DFT results

1. a-Si3N4 with 4.3 NH2/nm² and 4.3 NH/nm², reaction [C4H11O3Si]* + Mo(CO)6 → [C4H11O3Si]Mo(CO)5* + CO at a full inhibitor layer of butyltrihydroxysilane (bound by Si(nBu)(OH)3 + NH2* → SiC4H11O3* + NH3; 3.4 per nm²), at a gas pressure of 10 Pa, in a 1.16 nm² simulation cell: transition-state theory on ωB97M-V//r2SCAN+rVV10 (remark: not checked against measurements; from a constrained structure, not a true saddle; its edge-sharing tetrahedra may be unusually reactive; one patch of a glass that a learned potential made; the slab has a lower form; with estimated vibrations) activation energy of the reaction from the adsorbed state, from the local Arrhenius slope at 250 °C 1.58 eV, log10 of the surface reaction rate constant relative to the adsorbed state, k in s⁻¹, T = 250 °C -3.0, log10 of the probability of reaction per gas-surface collision at 250 °C -15.1
2. a-In-Ga-O (cation ratio In:Ga = 1:5), Ga atom (bonded to 5 O at 1.85 to 2.19 Å), quenched, defect-free, sample ID 1: HSE06 on r2SCAN geometries (remark: such values missed their lab check; a learned potential made the glass) ⁷¹Ga quadrupole coupling C_Q (eQV_zz/h) 12.8 MHz
3. amorphous MoO3 with 4.1 OH per nm² (a model of molybdenum's native oxide), carrying the product of Mo(CO)6 → Mo(CO)5* + CO, H2 adsorbed, 1.46 nm² cell: rev-vdW-DF2//r2SCAN+rVV10 (remark: not checked against measurements; one patch of a glass that a learned potential made; the precursor's own reaction is doubtful) adsorption energy of the intact molecule, negative when bound -0.12 eV
4. NiAl (space group Pm-3m), in shear on (123) along [11-1], other stresses relaxed: r2SCAN strain normal to the shear plane at 21% shear strain -0.2 %, strain normal to the shear plane at 24.5% shear strain 0.4 %, strain normal to the shear plane at 27% shear strain 1.0 %, strain normal to the shear plane at 28% shear strain 1.3 %, strain normal to the shear plane at 29.8% shear strain 1.7 %, strain normal to the shear plane at 31.5% shear strain 2.2 %
5. Nb at the Mo Σ3 (112) symmetric tilt GB with [1-10] tilt axis (bcc), preferred segregation site, areal solute density 1/0.73 nm⁻²: r2SCAN minimum Nb-Mo distance from the solute 2.75 Å, net Bader charge of the Nb solute 0.69 e, V_Vor(Nb solute) 16.6 Å3
6. amorphous Al2O3 with 7.2 OH/nm², full inhibitor layer of butylsilane (bound by SiH3(nBu) + H* → SiC4H11* + H2), inhibitor coverage 2.7 nm⁻² (molecules), 1.11 nm² cell: r2SCAN+rVV10 (remark: this method missed its lab check on layers' densities and losses; one patch of a glass that a learned potential made; sensitive to the site; the slab has a lower form) mean energy of reaction per molecule -1.44 eV, re-adsorption reaction energy of the least strongly bound molecule -1.21 eV
7. cubic boron arsenide, Sn_B, in the q = +1 charge state: r2SCAN shortest Sn–As distance around Sn (×4) 2.43 Å, Sn–As bond-stretching stiffness for each of the 4 As atoms closest to Sn 13.5 eV/Å²
8. zircon-type hafnium silicate, Ge_Hf, charge 0, atom: O with 1 Si at 1.60 Å and 1 Hf at 2.02 Å, 2.7 Å from the defect: HSE06 ΔSCF on r2SCAN geometries (remark: such values missed their lab check) O 1s core-level shift relative to the perfect crystal -0.80 eV
9. single gas-phase pair of neutral Sr and Te atoms, energies in the center-of-mass system, collision at zero impact parameter, lowest state found: scalar-relativistic CCSD(T) (remark: not checked against measurements) r_min at 1000 eV 0.700 Å, r_min at 3000 eV 0.492 Å
10. clean TiN(100) surface, reaction MoCl5 → MoCl4* + Cl* at a full inhibitor layer of pivalic acid (bound by tBuCOOH → C5H9O2* + ½ H2; 3.9 per nm²), 1.78 nm² supercell: optB88-vdW//r2SCAN+rVV10 (remark: not checked against measurements; a product has no bond to the surface, and might desorb; the reference layer relaxed to a lower form) reaction energy from the separated reactants to the adsorbed products -1.61 eV
11. Si44O66 model of amorphous SiOₓ with x = 1.5, reaction Si-O + HF → Si-F + H-O of one molecule with one Si-O bond, single typical bond, r = 1.63 Å, nearest neighbors 3 O + 1 Si for the attacked Si and 2 Si for the leaving O, θ(Si–O–Si) = 146°: r2SCAN+rVV10 (remark: this method missed its lab check on reaction energies; the glass is a bond-switching model) overall reaction energy from the free gas molecule and guest-free glass to the product (negative if downhill) 0.10 eV
12. gaseous W(CO)4⁺, doublet, cation of: tetracarbonyltungsten: B2GP-PLYP-D3(BJ)//ωB97X-D3(BJ) quartet-state electronic energy with respect to the doublet state 0.48 eV